Simulation summary

When the 14 O atoms (those within 4 Å of the defect) at an O vacancy holding one H (charge -1; as H on metal; the missing O was bonded to 2 In, 1 Ga and 1 Zn; nearest metals Zn at 1.7 Å, Ga at 1.7 Å, In at 2.0 Å, In at 2.3 Å and Zn at 3.2 Å) in a-InGaZnO4 cooled at a rate of 3 × 10¹² K/s is calculated with r2SCAN (remark: not checked against measurements; a learned potential made the glass; it may ionize in a larger cell; metals trap two of the electrons, and in HSE06 such forms are almost never as stable as charge +1; without the cell's charged background, about 0.2 eV higher per unit of positive charge), the initial-state contribution to the mean oxygen 1s binding-energy shift from the same atoms in the absence of the defect is -0.10 eV.